Computed values

compound; case; functional; remark; net spin on the atom (in its Voronoi cell) [electrons]
ferroelectric orthorhombic HfO2; aluminum dopant on a hafnium site complexed with an aluminum dopant on a hafnium site, charge -1, spin 1/2, about C1 symmetry, nucleus: Hf with 7 O at 2.05 to 2.31 Å, 3.56 Å from the atom with the most spin; PBEsol on HSE06 geometries; "this charge is never the stable one; the electron may be partly the host's own"; 0.002